DFT results

[DD-RSH-CAM] hafnon (HfSiO4), B_{Si} defect (remark: this method missed its lab check): lowest stable charge = -1 e
[LC-ωPBE-D3(BJ)/SMD//B3LYP-D4] aqueous cleavage of the Si-N bond of Si(NHSiH3)2F-NHSiH3 (a cluster model of silicon nitride) by water (helped by NH4⁺), associative alternative to the lowest reaction path identified, at 1 M etchant with 3 more explicit waters (remark: this method missed its lab check; ωB97M-V's Si-N barriers are far below those from measured etch rates): Gibbs energy barrier at 25 °C (largest rise from the reactants or any minimum reached first) = 69.2 kJ/mol